Computed values

We ran DFT-r2SCAN on Cl trapped at a vacancy of Ti in Ti2N in P42/mnm (Cl next to 5 Ti and 4 N) (remark: not checked against measurements; the lowest interstitial has a host atom off its site, which may take a high barrier to reach; in the undisturbed crystal it would dissolve less, bind to vacancies more strongly and perhaps move faster) and found that its interstitial Cl–vacancy binding energy without zero-point correction (positive = attractive) is 2.53 eV and its binding energy E$_b$ between the vacancy and the Cl interstitial (zero-point vibrations included, positive if binding is favourable) is 2.54 eV. When the V_Ir–Cl complex in IrSi in Pnma (Cl with 4 Si and 1 Ir neighbors) is calculated with PBEsol on rescaled r2SCAN geometries (remark: not checked against measurements; the small cell strains the interstitial, raising its energy), the interstitial Cl–vacancy binding energy without zero-point correction (positive = attractive) is 3.32 eV and the Cl–vacancy binding energy (relative to interstitial Cl, positive for attraction, with r2SCAN ZPE correction) is 3.32 eV. We ran r2SCAN+rVV10 on rescaled r2SCAN geometries on Cl bound to a monovacancy in V in Im$\bar{3}$m (Cl coordinated by 10 V) (remark: not checked against measurements; run without spin, though r2SCAN would give the crystal moments) and found that its interstitial Cl–vacancy binding energy without zero-point correction (positive = attractive) is 2.48 eV and its Cl–vacancy binding energy (relative to interstitial Cl, positive for attraction, with r2SCAN ZPE correction) is 2.53 eV.